Calculated properties

TaN [P-62m], In migration by the vacancy mechanism, on Ta's site, paired with a vacancy of Ta; PBEsol on r²SCAN geometries (remark: the same calculation in r2SCAN missed its lab check; may not be converged with the cell's size); activation energy for diffusion with a frozen-in vacancy concentration: 4.88 eV
IrAl [Pm-3m], vacancy-mediated migration of Mn, substitutional on the Ir site, paired with V_Ir; DFT (r2SCAN) (remark: this method missed its lab check; the ideal crystal is unstable in this method; may not be converged with the cell's size; an upper bound); activation energy for diffusion with a frozen-in vacancy concentration: 5.15 eV
ZrSi2 [Cmcm], K migration by the vacancy mechanism, on Si's site, paired with a vacancy of Si, axes c < a < b; optB86b-vdW on r²SCAN geometries (remark: the same calculation in r2SCAN missed its lab check); activation energy for diffusion with a frozen-in vacancy concentration: 0.73 eV
RhSi [Pnma], vacancy-mediated migration of In, substitutional on the Si site, paired with a Si vacancy, b < a < c setting; PBEsol on r²SCAN geometries (remark: the same calculation in r2SCAN missed its lab check); activation energy for diffusion with a frozen-in vacancy concentration: 0.95 eV
MoC [P-6m2], Ni migration by the vacancy mechanism, on C's site, paired with a vacancy of C; optB86b-vdW on r²SCAN geometries (remark: the same calculation in r2SCAN missed its lab check); activation energy for diffusion with a frozen-in vacancy concentration: 1.59 eV
IrSi [Pnma], W migration by the vacancy mechanism, on Ir's site, paired with a vacancy of Ir, axes b < a < c; DFT (r2SCAN) (remark: this method missed its lab check; a lower path may be missing); activation energy for diffusion with a frozen-in vacancy concentration: 2.95 eV
Ni2Al3 [P-3m1], Sn migration by the vacancy mechanism, on Al's site, paired with a vacancy of Al; PBEsol on r²SCAN geometries (remark: the same calculation in r2SCAN missed its lab check; an upper bound); activation energy for diffusion with a frozen-in vacancy concentration: 0.51 eV
Ti<sub>2</sub>AlN [P6<sub>3</sub>/mmc], vacancy-mediated migration of Be, substitutional on the Al site, paired with V_Al; optB86b-vdW on r²SCAN geometries (remark: the same calculation in r2SCAN missed its lab check); activation energy for diffusion with a frozen-in vacancy concentration: 0.79 eV
VN [P-6m2], Cd migration by the vacancy mechanism, on N's site, paired with a vacancy of N; RPBE on r²SCAN geometries (remark: the same calculation in r2SCAN missed its lab check; a structure wasn't relaxed in its final electronic state; an upper bound); activation energy for diffusion with a frozen-in vacancy concentration: 2.10 eV
OsAl [Pm-3m], vacancy-mediated migration of Hf, substitutional on the Al site, paired with V_Al; RPBE on r²SCAN geometries (remark: the same calculation in r2SCAN missed its lab check); activation energy for diffusion with a frozen-in vacancy concentration: 3.81 eV
MoN [Pnma], vacancy-mediated migration of Cr, substituting for Mo, with an Mo vacancy partner, cell setting b < c < a; PBEsol on r²SCAN geometries (remark: the same calculation in r2SCAN missed its lab check; the perfect host can distort, which makes this less sure); activation energy for diffusion with a frozen-in vacancy concentration: 2.59 eV
Ti5Si3 [P63/mcm], La migration by the vacancy mechanism, on Ti's site, paired with a vacancy of Ti; RPBE on r²SCAN geometries (remark: the same calculation in r2SCAN missed its lab check; an upper bound); activation energy for diffusion with a frozen-in vacancy concentration: 2.29 eV
TaB<sub>2</sub> [P6/mmm], vacancy-mediated migration of Hf, substitutional on the Ta site, paired with V_Ta; PBEsol on r²SCAN geometries (remark: the same calculation in r2SCAN missed its lab check); activation energy for diffusion with a frozen-in vacancy concentration: 6.65 eV
NbAl<sub>3</sub> [I4/mmm], vacancy-mediated migration of Cu, substitutional on the Al site, paired with V_Al; DFT (r2SCAN) (remark: this method missed its lab check); activation energy for diffusion with a frozen-in vacancy concentration: 1.72 eV
Mo<sub>3</sub>Al [Pm-3n], vacancy-mediated migration of Sc, substitutional on the Mo site, paired with V_Mo; DFT (r2SCAN) (remark: this method missed its lab check; an upper bound); activation energy for diffusion with a frozen-in vacancy concentration: 3.23 eV
NbSi<sub>2</sub> [P6<sub>2</sub>22], vacancy-mediated migration of La, substitutional on the Si site, paired with V_Si; optB86b-vdW on r²SCAN geometries (remark: the same calculation in r2SCAN missed its lab check); activation energy for diffusion with a frozen-in vacancy concentration: -0.17 eV
ZrB2 [P6/mmm], Ag migration by the vacancy mechanism, on Zr's site, paired with a vacancy of Zr; DFT (r2SCAN) (remark: this method missed its lab check; may not be converged with the cell's size); activation energy for diffusion with a frozen-in vacancy concentration: 4.62 eV
MoSi<sub>2</sub> [I4/mmm], vacancy-mediated migration of Zr, substitutional on the Mo site, paired with V_Mo; DFT (r2SCAN) (remark: this method missed its lab check; may not be converged with the cell's size; an upper bound); activation energy for diffusion with a frozen-in vacancy concentration: 6.02 eV